We ran RPBE-D3//r2SCAN+rVV10 on AlMe2Cl adsorbed on α-cristobalite SiO2(101) with 4.9 F per nm² (coverage 0.61 per nm², intact) (remark: not checked against measurements; counts from the monomer, though the vapour can be largely dimers) and found that its electronic adsorption energy ΔE_ads, exothermic negative is -0.44 eV.